DFT results

When a Zn atom (bonded to 4 O; 2.89 Å from the defect) at interstitial H (charge +1; as a hydroxyl; nearest metals In at 2.5 Å, In at 2.6 Å, In at 2.7 Å, Zn at 2.9 Å and Ga at 3.2 Å) in amorphous InGaZnO4 of low density (4.75 g/cm³) is calculated with r²SCAN (remark: not checked against measurements; a learned potential made the glass; without the cell's charged background, about 0.2 eV higher per unit of positive charge; with the core hole its sign may differ), the initial-state Zn 1s core-level binding energy shift relative to the Zn average in the defect-free film is 0.46 eV and the defect-induced initial-state shift in the Zn 1s binding energy of the same atom is 0.11 eV.
When Mo(OH)Cl₄* → MoCl₄* + OH* on Si-terminated tetragonal MoSi₂(112) is calculated with harmonic transition-state theory on RPBE//rev-vdW-DF2 (remark: no saddle was found on the path; further bonds break past the saddle), the log10(k_rev/s⁻¹) at 300 °C, per site at unit coverages is 7.9.
When an aluminum self-interstitial in α-aluminium oxide (R3̄c, no. 167) (charge -2, spin 1/2, about C3 symmetry, nucleus: Al with 3 O at 1.81 Å and 1 Al at 2.25 Å, 4.67 Å from the atom with the most spin) is calculated with DD-PBE0 on HSE06 geometries (remark: the state is in doubt; the isotropic part lacks core polarization), the ²⁷Al isotropic hyperfine coupling constant is 12.9 MHz and the ²⁷Al anisotropic hyperfine constant b (A∥ = a + 2b) is 1.09 MHz.
When the gas-phase reaction WCl6 + HF → WFCl5 + HCl is calculated with r2SCAN-D4//PBE0-D3(BJ) (remark: not checked against measurements; the barrier from the reactants' complex may be much higher), the one-step activation enthalpy at 298 K relative to the separated reactants is 77.1 kJ mol⁻¹.
We ran r2SCAN+rVV10 on the reaction SiH3CH3(g) → SiH3* + CH3* (dissociative adsorption; SiH3 goes to the Si rest atom and CH3 to the Si adatom) at an adatom and the nearest rest atom (bare Si and bare Si) on clean Si(111)-2×2 with adatoms (1.54 nm² cell) (remark: not checked against measurements) and found that its E_ads before reaction (negative = bound) is -0.34 eV and its energy change on forming the product from the separated reactants is -2.03 eV.
We ran r2SCAN+rVV10 on the etch step (*O)TiF3 + HF(g) → *OH + TiF4(g) (HF breaking the last Ti-O back bond; once the site has reacted with 2 HF; Ti in place of the reacting Si atom; the site also has a dative bond to *OH) on α-cristobalite SiO₂(101) at a single-silanol coverage of 4.9 groups/nm² (simulation cell of 1.63 nm²) (remark: so low a frequency is only rough) and found that its lower bound on the magnitude of the TS imaginary frequency is 163 cm-1.
We ran one-shot HSE06 on r2SCAN+rVV10 orbitals and geometries on a free-standing (001) film of 2 cation layers cut from monoclinic (P21/c) Hf0.5Zr0.5O2 (Hf and Zr in alternate planes, bare) (remark: not checked against measurements; it may have no barrier to the lower form; only metastable; the k-mesh can miss a band edge) and found that its electron affinity from the bulk band edge for the surface with the higher vacuum level is 2.61 eV and its bulk-referenced electron affinity (lower-vacuum-level side) is 2.52 eV.
When gaseous Ir(iPr-amd)(CO)2 (name: dicarbonyl(N,N'-diisopropylacetamidinato)iridium) is calculated with ωB97M-V//ωB97X-D3(BJ), the C 2p component of the MO hosting the attached electron after geometry relaxation of the anion is 39 %, the Ir 5d component of the MO hosting the attached electron after geometry relaxation of the anion is 20 %, the O 2p component of the MO hosting the attached electron after geometry relaxation of the anion is 14 %, the C 2s component of the MO hosting the attached electron after geometry relaxation of the anion is 7 %, the N 2p component of the MO hosting the attached electron after geometry relaxation of the anion is 4 % and the fraction of the relaxed anion's excess-electron orbital outside the occupied free-atom shells is 13 %.
We ran r2SCAN-D4 on a saddle from the learned potential OrbMol-v2 on the gas-phase insertion pathway from HfCl₄ + SiF₂ to Hf(SiClF₂)Cl₃ (remark: not checked against measurements; DFT didn't confirm this saddle) and found that its relative electronic energy of the singlet TS for step 2 of 2 (separated reactants taken as zero) is -44.9 kJ mol⁻¹.
We ran PBE0-D3(BJ) on r2SCAN+rVV10 geometries on one He atom in Nb₂O₅ with an amorphous structure (at one supercell's bottleneck, ringed by 7 Nb and 7 O atoms and centred 1.98 Å from the nearest atom of the empty host, with a closest He–O contact of 2.12 Å) (remark: not checked against measurements; a learned potential made the glass) and found that its percolation barrier for permeation through the glass, measured from the free gas is 0.66 eV and its ETS − E_min for diffusion (TS: highest point of the easiest path through the glass, min: lowest-energy site) is 0.70 eV.
When interstitial hydrogen in 3C-silicon carbide (F4̄3m, no. 216) (3C polytype, charge +1, Cs symmetry, atom: the defect's H, with 1 C and 1 Si as neighbours) is calculated with r²SCAN, the on-site force constant along the stiffest axis (all other atoms fixed) is 25.8 eV/Å², the on-site force constant along the intermediate principal axis (all other atoms fixed) is 3.33 eV/Å², the on-site force constant along the softest direction (all other atoms fixed) is 0.88 eV/Å² and the ΔZPE (H − D, harmonic approximation) is 70 meV.
We ran PBE0-D3(BJ) on the gas-phase reaction WOBr4 → WBr4 + O and found that its W-O bond length to the leaving ligand in the reactant is 1.661 angstrom, its total bond order to the leaving ligand (Wiberg-Mayer analysis) is 1.99, its relaxed bond stiffness (inverse compliance) of the bond being cleaved is 1012 N/m, its Σq_Bader over the atoms of the leaving ligand, reactant state is -0.74 e and its vertical electronic dissociation energy (unrelaxed fragments) is 734 kJ mol⁻¹.
We ran HSE on interstitial H near the interface of HfO2 on Si(001) (6.9 Å into the amorphous HfO2 from interface 2, the lower (001) face of Si against HfO2, bonded to 1 O at charge +1, bonded to 2 Hf at charge -1) (remark: one site in one model) and found that its M_tot (spin) for charge state +1 is 0.00 Bohr magnetons, its nearest-neighbour distance of the H atom (H–O), q = +1 is 0.999 angstrom and its IAO-based partial atomic charge on H at total charge +1 is 0.37 e.
When adsorbed CF₄ on the NH-terminated TiN(111) surface, with NH groups occupying all of the next N positions (intact molecule, surface coverage 1.08 nm^-2) is calculated with r2SCAN+rVV10 (remark: an idealized termination), the min. nonbonded d(F···H), F in adsorbate, H in surface is 2.59 angstrom and the largest change in C-F bond length on adsorption is 0.000 angstrom.
We ran r²SCAN on an O atom (bonded to 3 Ga; 2.41 Å from the defect) at an O vacancy holding one H (charge -1; as H on metal; the missing O was bonded to 3 Ga; nearest metals Ga at 1.6 Å, Ga at 1.8 Å, Ga at 2.1 Å, Ga at 3.4 Å and Ga at 3.4 Å) in amorphous gallium-zinc oxide (5:1 Ga:Zn) (remark: not checked against measurements; a learned potential made the glass; metals trap two of the electrons, and in HSE06 such forms are almost never as stable as charge +1; without the cell's charged background, about 0.2 eV higher per unit of positive charge; with the core hole its sign may differ) and found that its initial-state O 1s core-level binding energy shift relative to the O average in the defect-free film is -0.58 eV and its defect-induced initial-state shift in the O 1s binding energy of the same atom is -0.48 eV.
We ran RPBE on the nickel vacancy defect at the (101)-oriented surface of MnP-type NiSi terminated by silicon atoms (topmost atoms moved to the most favorable positions found, as-cut periodicity retained) (remark: not checked against measurements; may depend on the cell's size; this form of the face wouldn't be stable in equilibrium) and found that its effective formation energy (stoichiometric bulk reference, 300 °C) is -0.17 eV.
We ran r²SCAN on wurtzite Al0.67Sc0.33N with Y on 16.7% of the cation sites ((0001) film at +2% biaxial strain, one quasi-random Al24Sc16Y8N48 cell) (remark: not checked against measurements) and found that its c-axis longitudinal speed of sound under open-circuit conditions is 7.67 km s⁻¹.
When an AB-type thermal ALD cycle (A = RuF₅, B = SiH₂I₂) for RuSi on the Ru/Si termination of CsCl-type RuSi(110) (doses: 10 Pa for 2 s then 100 Pa for 10 s, with 5 s purges) is calculated with a mean-field microkinetic model on rev-vdW-DF2 (worse than guessing on published processes) (remark: this model missed its lab check; some by-products' volatility is assumed; saturation is unsure, as dense layers rebuild the surface; by-products leave only because the model's crowding weakens their binding; self-limited growth, off the film's composition; the amount may depend on the film's assumed reach; the outcome rests on a by-product's vapour pressure, which is very unsure), the net Ru loading per cycle at T = 100 °C is 11 atoms/nm² and the net Si loading per cycle at T = 100 °C is 16 atoms/nm².
We ran HISS on interstitial O₂ in an amorphous In–Ga–Zn oxide with atomic ratio In:Ga:Zn = 3:1:2 (at a site beside a void where it rests at charge 0 as a triplet O2 molecule, with O bonded to In at 2.64 Å, and O bonded to In at 2.53 Å, In at 2.59 Å) (remark: a learned potential made the glass; not checked against measurements, and a related check on crystals missed; one site in one model) and found that its charge-state transition level (0/-2) under the CBM is 1.49 eV, its charge-state transition level (0/-1) under the CBM is 1.75 eV and its charge-state transition level (-1/-2) under the CBM is 1.22 eV.
When a defect pair of a carbon-on-oxygen substitution and a scandium-on-hafnium substitution in polar orthorhombic hafnium dioxide (Pca2₁, no. 29) (C1-symmetric defect at the 3-fold O site, q = -1) is calculated with r²SCAN (remark: the structure may be metastable in r2SCAN), the C–O bond length at the defect is 1.549 angstrom and the net μ_spin is 0 Bohr magnetons.
We ran optB88-vdW//r2SCAN+rVV10 on (cyclopentadienyl)tris(dimethylamido)hafnium adsorbed on a full inhibitor layer of butylphosphonic acid (bound by BuPO3H2 → PC4H10O3* + ½ H2; 5.7 per nm²), less one molecule per cell, on clean Ru(0001) (A = 1.57 nm² per cell) (remark: not checked against measurements; the reference layer relaxed to a lower form) and found that its molecular ΔE_ads (negative for binding) is -0.86 eV.
When the reaction MoO2Cl2* + Si* → MoO2Cl* + SiCl* on Mo(110) precovered with 16.9 Si per nm² (1.12 nm² cell) is calculated with optB88-vdW//rev-vdW-DF2 (remark: this method puts whole depositions too far uphill; the surface itself rearranges; the layer rearranges into a higher form than its reference, and a lower one may exist; a ligand has nearly left the adsorbed molecule), the ΔEr (each adsorbed species calculated separately) is -0.86 eV.
We ran PBEsol ΔSCF on r2SCAN+rVV10 geometries on an I atom (in HfI3; bonded to Hf, and to Ir of the surface; one of 2 alike) of reacted HfI4 (split into HfI3 (on Ir and O) and I (on Ir)) on Ir(111)-(2×2)-O (θ = 1/4, fcc sites) (adsorption density 0.98 nm⁻²) (remark: not checked against measurements; other products may be lower) and found that its ΔBE(I 3d5/2) vs. I bonded to Hf in HfI₄(g) (adsorbate-free surface work function Φ added) is -1.44 eV.
When a hydroxyl-terminated MgO(111) slab (13.1 bridging OH/nm²) that has adsorbed 6.6 HF/nm² (surface area of 0.92 nm² per cell) is calculated with r2SCAN+rVV10 (remark: a rebuilt layer, which a real surface needn't reach), the ⟨q_Bader⟩, added H, CN_O = 1 is 0.63 e and the r(H-O), average bond length for added H atoms bonded to 1 O is 0.980 angstrom.